Within DFT-LDA, tetragonal F2Mg (+3% shear deformation between [001] and [110]) is found to have a total energy per atom referenced to zero strain of 1.648 meV per atom and a τ of 1.636 GPa.
trigonal CdMgSTe in #156 (+0.5% uniaxial deformation along [0001]) was studied in r2SCAN meta-GGA, where its total energy per atom referenced to zero strain equals 0.134 meV per atom and its applied uniaxial stress (σ > 0 for tension) equals 0.294 GPa.